Calculated properties

ZrN (Fm-3m), vacancy-mediated migration of Sn, on the N sublattice, in a pair with one N vacancy by RPBE on r²SCAN geometries (remark: not checked against measurements; activation energies built on it missed their lab check) -> migration barrier in all three dimensions 2.80 eV, maximum saddle-point energy of the dopant-moving jumps, with the lowest dopant–vacancy pair as zero 2.24 eV
substitutional F on the O site in amorphous Ga-Zn-O (Ga:Zn = 2:1), site: O, original bonds: O–Ga 1.86 Å, O–Ga 1.92 Å, O–Ga 2.02 Å by HISS (remark: a learned potential made the glass; not checked against measurements; one site in one model) -> V_O filling energy per ½F2 (charge 0 vacant, +1 occupied, ε_F at the CBM, negative if energy is released) -4.42 eV, V_O filling energy per ½F2 (charge +2 vacant, +1 occupied, ε_F at the CBM, negative if energy is released) -5.46 eV